Calculated properties

r²SCAN on HSE06 geometries predicts that an Y substitutional on Hf complexed with an Y substitutional on Hf in baddeleyite-type HfO₂ (charge -1, spin 1/2, about C1 symmetry, nucleus: O with 2 Hf at 2.00 to 2.09 Å and 1 Y at 2.17 Å, 2.82 Å from the atom with the most spin) (remark: a lower, rearranged state exists; in a test radical the isotropic part was over 25% off the all-electron value) has an isotropic ¹⁷O hyperfine coupling a of -7.80 MHz and an axial ¹⁷O hyperfine coupling b (A∥ = a + 2b) of -6.93 MHz.

rev-vdW-DF2 gives the band of the bend of OH bonded to Si (mixed with the Si-O stretch of OH bonded to Si; motion of the slab's own bonds; the higher in wavenumber of 2 such; 2 modes per cell) at the reacting site before the step O-SiMe3* + Sn(NMe2)4 → O-Sn(NMe2)3* + SiMe3(NMe2) (earlier: SiMe3(NMe2) binds at O-H and loses NMe2 as HNMe2) on α-cristobalite SiO₂(101) slab bearing 4.9 single silanols (≡Si-OH) per square nanometer of surface (1.6 nm² per periodic cell) (remark: such values missed their lab check in r2SCAN+rVV10) a harmonic wavenumber (intensity-weighted mean) of 960 cm-1.

HISS + transition-state theory with a kT/h prefactor predicts that a germanium dangling bond back-bonded to three germanium atoms near the interface of GeO₂ with Ge(001) (0.9 Å into the Ge from interface 1, total charge 0, reaction: Ge-H + HCl → Ge-Cl + H2) (remark: one path at one site in one model; not checked against measurements) has a log10 of the zero-point-corrected forward rate per second (at 125 °C) of -10.0, a log10 of the zero-point-corrected forward rate per second (at 400 °C) of -0.4, a log10 of the zero-point-corrected reverse rate per second (at 125 °C) of -2.3 and a log10 of the zero-point-corrected reverse rate per second (at 400 °C) of 4.1.

rev-vdW-DF2 on r²SCAN+rVV10 geometries predicts that one H2 molecule in silicon-rich hydrogenated amorphous silicon nitride (SiN:H) with 13% H (modelled as Si52N56H16) (remark: not checked against measurements; the glass is a bond-switching model; in some cells what the saddle joins is unconfirmed, or a lower path may be missing, or the top is approximate, as no saddle converged) has a barrier to permeation (highest point of the easiest path through the glass, relative to the free gas, median over 5 cells) of 1.56 eV and a barrier to diffusion (highest point of the easiest path through the glass, relative to the lowest site, median over 5 cells) of 1.53 eV.

rev-vdW-DF2 predicts that CH₂CHCHC/Rh(100) (remark: this method missed its lab check) has a formation energy (against CH4(g) and H2(g)) of 3.04 eV.

HSE06 hybrid DFT gives a W substitutional on In complexed with a Mg substitutional on Zn in InGaZnO₄ [P2/m] (Ga and Zn ordered in rows, charge +2, spin 1/2, on the In site with 6 O at a mean 2.19 Å, about C1 symmetry, nucleus: In with 6 O at 2.13 to 2.31 Å, 3.33 Å from the atom with the most spin) (remark: sensitive to the k-mesh) a quadrupole coupling eQVzz/h of ¹¹⁵In of 155 MHz, a field-gradient asymmetry η of 0.77, a net spin on the atom (in its Voronoi cell) of 0.002 electrons and a net s spin on the atom (in its PAW sphere) of 0.001 electrons.

r²SCAN molecular dynamics predicts that the recoil ejection of O from the surface of reconstructed β-Ga₂O₃(010) surface, free of adsorbates (oxygen at a depth of 1.53 Å from the slab's highest atom, attached through 3 O–Ga bonds, recoiling perpendicularly outward, 0 K, 1.37 nm² cell) (remark: not checked against measurements; it probably has to squeeze past another atom; from the kinematics of one elastic head-on hit from behind, so not a sputtering threshold) has a minimum He ion energy to give the threshold recoil of 13.2 eV, a minimum Ne ion energy to give the threshold recoil of 8.55 eV, a minimum Ar ion energy to give the threshold recoil of 10.3 eV, a minimum Kr ion energy to give the threshold recoil of 15.7 eV, a minimum Xe ion energy to give the threshold recoil of 21.8 eV and a minimum electron energy to give the threshold recoil of 58.2 keV.

optB88-vdW//rev-vdW-DF2 gives dissociation of adsorbed Al(CH₃)Cl into Al(CH₃)* and Cl* on Al-terminated Ni₂Al₃(101̄1) (remark: this method puts whole depositions too far uphill) a reaction energy (each species adsorbed separately) of -0.46 eV.

G0W0@ωB97X-D3(BJ)//ωB97X-D3(BJ) gives gaseous SnCl2(thf) (name: dichloro(tetrahydrofuran)tin) a binding energy of occupied level 1 (counted from the highest, with levels of like energy grouped) of 9.2 eV.

PBEsol on HSE06 geometries predicts that B at a substitutional site complexed with Al at a substitutional site in C [Fd3̄m] (charge -1, spin 1/2, about C3v symmetry, nucleus: C with 1 B at 1.54 Å and 3 C at 1.54 Å, 1.54 Å from the atom with the most spin, mean of 3 alike) has an isotropic ¹³C hyperfine coupling a of -8.68 MHz, an axial ¹³C hyperfine coupling b (A∥ = a + 2b) of 2.97 MHz and a net spin on the atom (in its Voronoi cell) of 0.023 electrons.

r2SCAN meta-GGA predicts that a metal with a share of the trapped electrons at an O vacancy holding one H (charge -1; with two electrons trapped on metals) in amorphous mixed oxide of indium, gallium and zinc in the atomic proportions 2:1:2 (remark: such values missed their lab check; a learned potential made the glass; most sites may ionize in a larger cell; some sites aren't minima in HSE06; some sites include a lasting rearrangement of the glass; most sites are probably less stable than at charge +1) has a size of the quadrupole coupling C_Q of ⁷¹Ga (mean over 8 sites where that is Ga) of 24.0 MHz, a size of the quadrupole coupling C_Q of ⁷¹Ga (lowest of 8 sites where that is Ga) of 15.3 MHz, a size of the quadrupole coupling C_Q of ⁷¹Ga (highest of 8 sites where that is Ga) of 28.5 MHz and a scatter (1σ) of the size of the quadrupole coupling C_Q of ⁷¹Ga (over 8 sites where that is Ga) of 4.5 MHz.

ωB97M-V/C-PCM//B3LYP-D4 gives the oxidation of Si(OH)-H at its Si-H bond, on an edge of an H-capped ten-atom cage cluster of silicon mimicking the (100) face, by H₂O₂ with HF in aqueous solution (multi-step oxidation pathway, 3 extra explicit waters, 1 mol L⁻¹ pre-associated etchant) (remark: this method missed its lab check) a Gibbs energy barrier at 25 °C (largest rise from the reactants or any minimum reached first) of 114.2 kJ/mol and a log10 of the Eyring rate per bond in s⁻¹ (25 °C, 1 mol/L of preassociated etchant) of -7.2.

CCSD(T)//ωB97X-D3(BJ) gives the gas-phase ion-pair formation e⁻ + Sn(OMe)4 → Sn(OMe)3⁻ + OCH3⁺ (rearranged) + e⁻ (remark: not checked against measurements) a thermochemical threshold energy at 0 K of 7.27 eV.

PBEsol on HSE06 geometries predicts that Ga on In's site next to Mo on In's site in bixbyite In2O3 [Ia-3] (charge +2, spin 1/2, on the In site with 6 O at a mean 2.19 Å and the In site with 6 O at a mean 2.19 Å, about C1 symmetry, nucleus: In with 6 O at 2.14 to 2.34 Å, 3.39 Å from the atom with the most spin) (remark: the isotropic part lacks core polarization) has an isotropic ¹¹⁵In hyperfine coupling a of 103 MHz and an axial ¹¹⁵In hyperfine coupling b (A∥ = a + 2b) of 0.85 MHz.

DFT-LDA gives tetragonal (P42/nmc) HfO2 with Sc on 3.12% of the cation sites and V on 3.12% of the cation sites (stress-free, one quasi-random Hf30ScVO64 cell) (remark: the same calculation in r2SCAN+rVV10 missed its lab check; the cell is held, and may deform if free; linear only in small fields; functionals disagree widely) a mean static permittivity (at fixed strain) of 47.7, a lowest principal static permittivity (at fixed strain) of 20.5, a middle principal static permittivity (at fixed strain) of 60.1 and a highest principal static permittivity (at fixed strain) of 62.6.

PBEsol on r²SCAN geometries predicts that the recoil ejection of Si from the surface of (2×1)-reconstructed silicon (100) surface with one bromine atom bonded to each dimer atom (surface-normal outward recoil, Si with 4 Si-Si bonds to the surface, 3.31 Å below the topmost atom, lateral cell 1.18 nm², 0 K) (remark: the same calculation in r2SCAN missed its lab check on differences between elements' cohesive energies) has a frozen-atom removal energy (to take neutral Si far away with every atom frozen) of 8.93 eV.